Simulation summary

formula	symmetry	case	functional	remark	defect formation energy [eV]
ordered Hf0.5Zr0.5C	P4/mmm	point defect V(C)⁰ (next to 4 Hf and 2 Zr), supercell size: 32 atoms, reference: pure elements	revPBE	doubtful: it includes the strain energy of another functional's geometry	1.34
Li3Ga2	R-3m	neutral Ga-on-Li antisite (next to 8 Ga and 6 Li), 35-atom cell, Ga-rich	GGA-PBEsol	-	0.21
Au2CuIn	P4/mmm	point defect In(Au)⁰, 32-atom supercell at +1% equibiaxial strain parallel to (001), pure elements as reservoirs	GGA-PBE	-	0.56
aktashite (Cu6Hg3As4S12)	-	point defect Hg(As)⁰ (site 2 of 2), supercell size: 25 atoms, reference: pure elements	GGA-PBE	doubtful: it includes the strain energy of another functional's geometry	1.25
InGaAl2O6	Cm	point defect O(i)⁰, supercell size: 30 atoms, reference: pure elements	MACE-MPA-0 (machine-learned potential)	-	1.79
Mg3Zn5O8	P3m1	neutral Mg vacancy (site 2 of 3), 48-atom cell, from the pure elements	SevenNet-0 (machine-learned potential)	-	7.87
Cd7HgSe6Te2	Amm2	point defect Te(Cd)⁰ (site 4 of 4), supercell size: 32 atoms, reference: pure elements	GGA-PBEsol	-	2.45
orthorhombic PtSi	-	point defect V(Si)⁰, 32-site supercell, μ_Si at the Si-rich limit	DFT-LDA	doubtful: it includes the strain energy of another functional's geometry	1.32
PbTiO3	P4mm	point defect V(O)⁰ (next to 2 Ti), supercell size: 30 atoms, reference: pure elements	DFT-LDA	-	5.37
Mg6SnAs	Amm2	point defect V(Mg)⁰ (next to 10 Mg and 2 Sn), supercell size: 32 atoms, reference: pure elements	PET-OMAD-S (machine-learned potential)	-	0.22
GeSb2Se2Te2	R3m	point defect V(Sb)⁰ (next to 6 Se), supercell size: 28 atoms, reference: pure elements	rVV10	-	1.29
ordered Sn0.375Si0.125Ge0.5	P-43m	point defect Cu(i)⁰, supercell size: 32 atoms, reference: pure elements	GGA-PBE	-	1.45
W3MoGeSi7	Cm	neutral Si vacancy (site 7 of 7), 36-atom cell, from the pure elements	GGA-PBEsol	-	2.92
HfTi3O8	P-4m2	neutral Hf-on-Ti antisite (site 2 of 2), 48-atom cell, from the pure elements	GGA-PBE	doubtful	-1.30
Cd5S2SeTe2	Cm	neutral Li interstitial, 30-atom cell, from the pure elements	r²SCAN+D4	doubtful: it includes the strain energy of another functional's geometry	-0.36
Cu6AlSn	Pmm2	neutral Cu vacancy (site 2 of 4), 32-atom cell, from the pure elements	GGA-PBE	doubtful: it includes the strain energy of another functional's geometry	0.64
Ba2ZnO3	C2/c	point defect V(O)⁰ (site 3 of 4), supercell size: 24 atoms, reference: pure elements	GGA-PBEsol	-	4.17
Sn3ZnO4	Pmm2	point defect V(O)⁰ (next to 4 Sn), supercell size: 32 atoms, reference: pure elements	MACE-MPA-0 (machine-learned potential)	doubtful: it includes the strain energy of another functional's geometry	3.87
Ti4C3N	R-3m	point defect V(C)⁰ (site 2 of 2), supercell size: 32 atoms, reference: pure elements	r2SCAN meta-GGA	doubtful: it includes the strain energy of another functional's geometry	1.42
CdZn5S5Se	P3m1	point defect V(Zn)⁰ (site 1 of 5), supercell size: 36 atoms, reference: pure elements	GGA-PBE	-	3.81
Ga4AlP4As	Cm	point defect V(Ga)⁰ (site 3 of 4), supercell size: 30 atoms, reference: pure elements	GGA-PBEsol	-	4.37
WMoN2	P3m1	neutral O interstitial, 32-atom cell, from the pure elements	AM05	doubtful: it includes the strain energy of another functional's geometry	2.67
LaIrIn5	P4/mmm	point defect Ir(In)⁰ (11-fold site), supercell size: 28 atoms, reference: pure elements	GGA-PBE	-	1.52
ZrCl3	P63/mcm	point defect V(Cl)⁰, 24-site supercell, μ_Zr at the Zr-rich limit	DFT-LDA	doubtful: it includes the strain energy of another functional's geometry	1.88
Hf4Al2CN	P-3m1	point defect Al(i)⁰, supercell size: 32 atoms, reference: pure elements	SevenNet-l3i5 (machine-learned potential)	-	-0.05
ReNCl4	I4	point defect V(Re)⁰, supercell size: 24 atoms, reference: pure elements	SevenNet-0 (machine-learned potential)	doubtful: it includes the strain energy of another functional's geometry	5.84
BaSrTi2O6	R3m	point defect V(O)⁰ (5-fold site), supercell size: 30 atoms, reference: pure elements	SevenNet-l3i5+D3(BJ) (machine-learned potential)	-	5.18
IrAl	P3m1	point defect C(i)⁰, Al-rich chemical potentials, 32 atoms per supercell, biaxial ε∥ = -3% in (0001)	GGA-PBE	-	1.74
pyrite-type AuSb2	-	point defect Sb(Au)⁰, 24-site supercell, μ_Au at the Au-rich limit	r2SCAN meta-GGA	doubtful: it includes the strain energy of another functional's geometry	0.95
AgCuI2	P3m1	point defect Cu(Ag)⁰, supercell size: 36 atoms, reference: pure elements	rVV10	doubtful: it includes the strain energy of another functional's geometry	-0.18
Ba2SrWO6	R-3	point defect W(Ba)⁰, supercell size: 30 atoms, reference: pure elements	GGA-PBEsol	-	6.50
Ga2AlP2As	P3m1	neutral Ga interstitial, 24-atom cell, from the pure elements	GGA-PBE	doubtful	3.09